Computed values

Compound	Functional	Remark	Activation energy in the easiest direction minus the bulk's [eV]	Activation energy in the easiest direction minus the bulk's, plus the segregation energy [eV]
Ti diffusion along the (10-12)[1-210] symmetric tilt grain boundary in hcp Ru	RPBE	the same calculation in r2SCAN missed its lab check; may depend on the cell's width	-1.26	-1.63